Simulation summary

With HSE, we obtain for a silicon-on-carbon antisite in 3C-SiC (3C polytype, charge +1, spin 1/2, about Cs symmetry, nucleus: Si with 3 C at 1.86 to 1.88 Å and 1 Si at 2.16 Å, 2.16 Å from the atom with the most spin, mean of 2 alike) a N↑ − N↓ in the atom's Voronoi cell of 0.017 electrons, a s-orbital spin population in the atom's PAW sphere of -0.001 electrons, a site-projected net spin of p character (PAW sphere) of 0.006 electrons and an atomic d spin population ρ_d (PAW sphere) of 0.005 electrons.
With r2SCAN on HSE06 geometries, we obtain for a substitutional strontium impurity at the hafnium site in monoclinic HfO₂ (space group P2₁/c, monoclinic) (charge -1, spin 1/2, about C1 symmetry, nucleus: Hf with 7 O at 2.04 to 2.23 Å, 6.77 Å from the atom with the most spin) (remark: this charge is never the stable one) a N↑ − N↓ in the atom's Voronoi cell of 0.000 electrons.
With r2SCAN on HSE06 geometries, we obtain for a bismuth substitutional in diamond cubic Si (charge 0, spin 1/2, about Td symmetry, nucleus: Bi with 4 Si at 2.63 Å, part of the defect, 2.63 Å from the atom with the most spin) (remark: the cell is far too small for this state) a N↑ − N↓ in the atom's Voronoi cell of 0.003 electrons.